InGaZnO₄ (amorphous), reaction In-O + HF → In-F + H-O of one molecule with one In-O bond, at one 2.26 Å bond picked as typical, with the attacked In bonded to 6 O, and the leaving O to 2 Zn and 2 In at angles of 90°, 99° and 132° to the bond
functional: rev-vdW-DF2 on r2SCAN+rVV10 geometries
remark: the same calculation in r2SCAN+rVV10 missed its lab check on reaction energies; a learned potential made the glass; other bonds change too; the search is unsure in glasses with a metal; the molecule falls apart with no barrier
E(product) − E(empty glass) − E(free molecule): 0.56 eV

RuAl(110) with 4.0 Cl per nm² on its terrace, etch step *RuCl2 + *Cl → RuCl3(g) (the Ru is an adatom, and takes Cl from the terrace), 1.00 nm² cell
functional: rev-vdW-DF2//r2SCAN+rVV10
remark: not checked against measurements; its electronic state is in doubt; r2SCAN+rVV10's magnetism here may be an artefact
surface reaction energy before product desorption: 0.84 eV
E_rxn to the adsorbed product (lowest-energy configuration found): 0.60 eV